Simulation summary

Within r2SCAN, an O atom (bonded to 3 In and 1 Zn; 3.10 Å from the defect) at interstitial H (charge -1; as H on metal; nearest metals In at 1.8 Å, Zn at 2.1 Å, Ga at 2.7 Å, Zn at 3.1 Å and Ga at 3.5 Å) in a-InGaZnO (In:Ga:Zn = 3:2:1) (remark: such values missed their lab check; a learned potential made the glass; usually not the lowest form at this charge) is found to have a ¹⁷O quadrupole coupling C_Q (eQV_zz/h) of 2.49 MHz and an asymmetry parameter η of the electric field gradient tensor of 0.81.
Within r2SCAN, an O atom (bonded to 4 Zn; to 1 In and 3 Zn without the defect; 3.96 Å from the defect) at interstitial H (charge -1; as a hydroxyl; nearest metals Zn at 2.4 Å, Zn at 2.4 Å, Zn at 2.4 Å, Zn at 2.4 Å and In at 2.5 Å) in amorphous In-Zn oxide (In:Zn = 1:2) (remark: such values missed their lab check; a learned potential made the glass; it may ionize in a larger cell; metals trap two of the electrons, and in HSE06 such forms are almost never as stable as charge +1) is found to have a ¹⁷O quadrupole coupling C_Q (eQV_zz/h) of 2.73 MHz and an asymmetry parameter η of the electric field gradient tensor of 0.10.
An O atom (bonded to 2 In and 2 Zn; 3.45 Å from the defect) at an O vacancy (charge +2; the missing O was bonded to 4 In; nearest metals In at 2.3 Å, In at 2.5 Å, In at 2.7 Å, In at 2.8 Å and Zn at 3.1 Å) in amorphous In-Zn mixed oxide with a molar In-to-Zn ratio of 1:1 was studied in HSE06 on r²SCAN geometries (remark: such values missed their lab check; a learned potential made the glass; includes a lasting rearrangement of the glass), where its ¹⁷O quadrupole coupling C_Q (eQV_zz/h) equals 2.17 MHz.
Within r2SCAN, an O atom (bonded to 1 In, 2 Ga and 1 Zn; to 1 In, 1 Ga and 1 Zn without the defect; 3.30 Å from the defect) at interstitial H (charge +1; as a hydroxyl; nearest metals Ga at 2.6 Å, Ga at 2.6 Å, In at 2.7 Å, Zn at 2.8 Å and Ga at 2.8 Å) in a-InGaZnO (In:Ga:Zn = 2:3:1) (remark: such values missed their lab check; a learned potential made the glass; includes a lasting rearrangement of the glass) is found to have a ¹⁷O quadrupole coupling C_Q (eQV_zz/h) of -2.57 MHz and an asymmetry parameter η of the electric field gradient tensor of 0.25.